According to r2SCAN meta-GGA, an O vacancy (charge +1) in amorphous In-Ga oxide (In:Ga = 1:5) (remark: not checked against measurements; a learned potential made the glass; such forms are almost never the stable ones; some sites may ionize in a larger cell; some sites aren't minima in HSE06) has a standard deviation of the full EPR spectrum due to In, Ga and H hyperfine coupling, averaged over 27 sites of 147.1 mT, a lowest root-mean-square width of the overall ESR hyperfine envelope from In, Ga and H nuclei among 27 sites of 51.5 mT, an rms width of the whole ESR spectrum from In, Ga and H hyperfine splittings (largest of 27 sites) of 690.6 mT and a site-to-site scatter (1σ, 27 sites) in the standard deviation of the entire EPR pattern arising from In, Ga and H hyperfine interactions of 138.9 mT.
At the HSE06 on r2SCAN geometries level, an O vacancy holding one H (charge 0; as H on metal; the missing O was bonded to 4 Zn; nearest metals Zn at 1.8 Å, Zn at 2.2 Å, Zn at 2.8 Å, Zn at 2.9 Å and In at 3.4 Å) in amorphous In-Ga-Zn-O (In:Ga:Zn = 1:3:6) (remark: not checked against measurements; a learned potential made the glass; it may ionize in a larger cell; this form is never the stable one in HSE06) shows an rms width of the whole ESR spectrum from In, Ga and H hyperfine coupling of 719.4 mT, a standard deviation of the full EPR spectrum due to In, Ga and H hyperfine splittings excluding the largest-contributing nucleus of 6.9 mT and a spin-density participation ratio normalised to a cell of about 150 atoms of 0.027.
At the LAK on r2SCAN geometries level, an O vacancy with one H 3.2 Å away (charge 0; as H on metal; the missing O was bonded to 2 Ga and 1 Zn; the metals nearest to the vacant site are Ga at 1.8 Å, In at 1.9 Å, Zn at 1.9 Å, Ga at 3.2 Å and Ga at 3.3 Å) in amorphous In-Ga-Zn oxide (In:Ga:Zn = 2:1:1) (remark: not checked against measurements; a learned potential made the glass; this form is never the stable one in HSE06) shows an rms width of the whole ESR spectrum from In, Ga and H hyperfine coupling of 98.9 mT, a standard deviation of the full EPR spectrum due to In, Ga and H hyperfine splittings excluding the largest-contributing nucleus of 70.3 mT and a spin-density participation ratio normalised to a cell of about 170 atoms of 0.045.
At the HSE06 on r2SCAN geometries level, an O vacancy with one H 2.3 Å away (charge 0; as H on metal; the missing O was bonded to 2 In and 1 Ga; the metals nearest to the vacant site are Ga at 1.6 Å, In at 1.9 Å, In at 3.3 Å, In at 3.4 Å and Ga at 3.6 Å) in amorphous In-Ga-Zn oxide (In:Ga:Zn = 2:3:1) (remark: not checked against measurements; a learned potential made the glass; this form is never the stable one in HSE06) shows an rms width of the whole ESR spectrum from In, Ga and H hyperfine coupling of 214.0 mT, a standard deviation of the full EPR spectrum due to In, Ga and H hyperfine splittings excluding the largest-contributing nucleus of 37.8 mT and a spin-density participation ratio normalised to a cell of about 170 atoms of 0.041.